First-principles data

GGA-PBEsol predicts that In$_4$CuNi (P4/mmm) has a softest optical mode frequency at q = 0 (negative if unstable) of 74.50 cm-1.
HSE06 hybrid DFT gives AgHS (110) (Ama2) (film 10.8 angstroms in thickness) a theoretical band gap of 2.6 eV.
SCAN gives Pt$_9$HfSc$_2$ (P4/mmm) a density of states N(E) averaged over approximately E$_F$ ± 0.4 eV of 0.465 states/eV per atom.
GGA-PBEsol gives the (001) surface of CoPd2 (I4/mmm) (11.1 Å film) a net spin moment of 0.9 μB/atom.
GGA-PBEsol predicts that a neutral As vacancy in Au$_3$Rb$_2$CsAs$_2$ (R$\bar{3}$m) (32-atom host supercell) (remark: doubtful) has a net magnetic moment of the simulation cell (spin only) of 0.250 μB and a maximum spin magnetic moment on a single atom of 0.014 μB.
SG4 predicts that a neutral Cs interstitial in Cs2Y2S3Te (P3m1) (32-atom cell, from the pure elements) has a defect formation enthalpy ΔH$_f$ of 3.0 eV.
r2SCAN meta-GGA gives Si at the P position in GaB$_4$P$_4$Sb (I$\bar{4}$) (1/16 substitution) a cell length a of 7.672 Å, a cell length c of 4.870 Å, an average distance from the dopant site to its 3 nearest neighbors of 2.037 Å and an atomic volume change ΔΩ/Ω$_0$ of 0.413 %.
r2SCAN+D3(BJ) gives As substituting for S (site 1 of 4) in Hf4S4Se3Te (P3m1) (1 in 12) a density of states N(E) averaged over approximately E$_F$ ± 0.4 eV of 0.165 states/eV per atom.